{"compound": "FeCo2Si6", "space_group": "Cmcm", "method": "DFT (r2SCAN)", "net magnetization [μ_B/atom]": 0.00}
{"compound": "La3AlO6", "space_group": "Cmc21", "method": "DFT (r2SCAN)", "r2SCAN phonon thermal conductivity in the a direction at 300 K from Boltzmann transport theory [W/(m·K)]": 2.91, "lattice thermal conductivity along the b axis at 300 K (BTE, r2SCAN) [W/(m·K)]": 2.29, "lattice thermal conductivity along the c axis at 300 K (BTE, r2SCAN) [W/(m·K)]": 4.10, "cutoff MFP giving half of the total lattice thermal conductivity at 300 K by the BTE with the r2SCAN meta-GGA [nm]": 40.0, "directionally averaged lattice thermal conductivity κ_l at 300 K for a monoisotopic composition (Peierls–Boltzmann equation, r2SCAN) [W/(m·K)]": 3.10, "4-phonon to total scattering rate ratio for heat-carrying modes (phonon BTE, r2SCAN, 300 K) [%]": 6.9}
{"compound": "orthorhombic Ga2MoTa8Ge", "space_group": "Cccm, orthorhombic", "system": "(101) facet", "method": "DFT (r2SCAN)", "WF [eV]": 3.95}
{"compound": "tetragonal AlTc3Mo4W6", "space_group": "P4/mmm, tetragonal", "method": "PBEsol, from the Fermi surface", "average plasma frequency [eV]": 4.03}
{"compound": "La3YNi2Ti2O12", "space_group": "P-1", "method": "DFT (r2SCAN)", "enthalpy of formation [eV/atom]": -3.19}
{"compound": "tetragonal Re2TaB", "space_group": "I-4, tetragonal", "method": "DFT (r2SCAN)", "modulus of elasticity in shear [GPa]": 108, "tensile modulus [GPa]": 291}
{"compound": "monoclinic ordered CdSnAs0.5P1.5", "space_group": "C2, monoclinic", "method": "r2SCAN+rVV10", "r2SCAN phonon thermal conductivity in the a direction at 300 K from Boltzmann transport theory [W/(m·K)]": 12.11, "lattice thermal conductivity along the b axis at 300 K (BTE, r2SCAN) [W/(m·K)]": 11.18, "lattice thermal conductivity along the c axis at 300 K (BTE, r2SCAN) [W/(m·K)]": 12.18, "cutoff MFP giving half of the total lattice thermal conductivity at 300 K by the BTE with the r2SCAN meta-GGA [nm]": 321.9, "directionally averaged lattice thermal conductivity κ_l at 300 K for a monoisotopic composition (Peierls–Boltzmann equation, r2SCAN) [W/(m·K)]": 12.24, "4-phonon to total scattering rate ratio for heat-carrying modes (phonon BTE, r2SCAN, 300 K) [%]": 17.9}
{"compound": "orthorhombic YB2C2", "space_group": "Pbam, orthorhombic", "system": "spin-orbit: if heavy", "method": "linear response in r2SCAN", "EPC constant λ (r2SCAN, SOC-corrected where applicable)": 0.35}
{"compound": "triclinic Th2Pt3PdSe8", "space_group": "P-1, triclinic", "method": "r2SCAN+rVV10", "cell volume per atom [Å^3/atom]": 22.8}
{"compound": "monoclinic Ti5N2", "space_group": "C2/c, monoclinic", "system": "(21-1) facet", "method": "DFT (r2SCAN)", "surface formation energy [J m⁻²]": 2.40}
{"compound": "orthorhombic SrBeC2N4", "space_group": "Pnma, orthorhombic", "method": "HSE06, on the structure from r2SCAN+rVV10", "ion-clamped dielectric constant from the HSE06 hybrid functional": 3.25}
{"compound": "rhombohedral Hf3O2", "space_group": "R-3c, rhombohedral", "system": "spin-orbit: if heavy", "method": "Ziman's formula (on r2SCAN's electron-phonon coupling, with PBEsol's spin-orbit correction)", "r2SCAN phonon-limited temperature coefficient of resistivity α at 300 K with any correction for spin-orbit coupling [% per K]": 0.380}
{"compound": "monoclinic AlGaHgGeP4", "space_group": "P21, monoclinic", "system": "(101) facet", "method": "DFT (r2SCAN)", "surface formation energy [J m⁻²]": 0.64}
{"compound": "TaNb5Ga2", "space_group": "P-4m2", "method": "DFT (PBEsol)", "calculated density [g/cc]": 9.70, "decomposition energy (negative if stable) [meV atom⁻¹]": 61, "electronic density of states at the Fermi level N(E_F) [per eV per atom]": 1.56}
{"compound": "tetragonal Ni5Fe4", "space_group": "I4/mmm, tetragonal", "method": "DFT (r2SCAN)", "cell volume per atom [Å^3/atom]": 11.2}
{"compound": "YPdSi2", "space_group": "Cmcm", "system": "(061) surface", "method": "r2SCAN+rVV10", "WF [eV]": 4.23}
{"compound": "RaNiO3", "space_group": "P4mm", "method": "DFT (r2SCAN)", "net magnetization [μ_B/atom]": 0.40}
{"compound": "hexagonal tungstic oxide (WO3)", "space_group": "P6, hexagonal", "method": "DFT (r2SCAN)", "calculated density [g/cc]": 6.78, "decomposition energy (negative if stable) [meV atom⁻¹]": 7, "cohesive energy E_c [eV/atom]": 6.43, "expt.": "WO3 (P21/c): cohesive energy = 2439.8 kJ/mol (enthalpy of atomisation at 298.15 K); WO3 (monoclinic, P21/c): density = 7.2 g/cm³"}
{"compound": "orthorhombic SnInI3", "space_group": "Pnma, orthorhombic", "method": "r2SCAN+rVV10", "bulk elastic modulus [GPa]": 19}
{"compound": "tetragonal Cu2Sm3O6", "space_group": "I4/mmm, tetragonal", "method": "DFT (r2SCAN)", "minimum ħω_p over polarizations [eV]": 0.01, "second-largest principal plasma energy ħω_p as a fraction of the largest": 1, "solar-weighted absorptance of a planar surface [%]": 69, "luminous transmittance in daylight (10 nm film) [%]": 91, "localised surface plasmon Q factor (−ε_1/ε_2) for 633 nm light": 0.00, "reflectance at 633 nm [%]": 9}
{"compound": "Li2CuSb", "space_group": "P63/mmc", "method": "hybrid DFT (HSE06)", "remark": "without scattering by electrons; metallic, and in good metals electrons carry most of the heat; the lattice part leaves out scattering by electrons, so may be too high", "a-axis lattice thermal conductivity at 300 K (BTE, HSE06) [W/(m·K)]": 4.79, "κ_L along b at 300 K (BTE, HSE06) [W/(m·K)]": 4.79, "HSE06 κ_ph(300 K) along the crystallographic c axis from the Peierls–Boltzmann equation [W/(m·K)]": 2.67, "direction-averaged LTC in the isotopically pure limit at 300 K (phonon BTE at the HSE06 level) [W/(m·K)]": 4.12, "maximum directional lattice thermal conductivity κ_lat at T = 300 K (BTE with HSE06 force constants) [W/(m·K)]": 4.79}
{"compound": "monoclinic Te5S", "space_group": "C2, monoclinic", "method": "r2SCAN+rVV10", "bulk elastic modulus [GPa]": 22}
{"compound": "In3Ge(PF6)3ClF", "space_group": "P1", "method": "DFT (r2SCAN)", "modulus of elasticity in shear [GPa]": 3, "tensile modulus [GPa]": 9}
{"compound": "hexagonal MoW3C3", "space_group": "P63mc, hexagonal", "method": "DFT (r2SCAN)", "spin polarization of the current (negative for minority spin) [%]": 0.00, "minimum plasma frequency over all directions [eV]": 1.36, "largest principal plasma frequency [eV]": 3.83, "ρλ figure of merit [10⁻¹⁶ Ω m²]": 20.8, "resistivity times electron mean free path along the axis where the product is smallest [10⁻¹⁶ Ω m²]": 14.8, "ρλ along the worst axis [10⁻¹⁶ Ω m²]": 107.9}